First-principles data

Calculations on monoclinic Cu₃Hg₂ (C2/m, no. 12) with PBEsol yield a bulk modulus B_0 of 119 GPa.
Calculations on cubic MoNbV₂ (F-43m, no. 216) with PBEsol yield a bulk modulus B_0 of 209 GPa.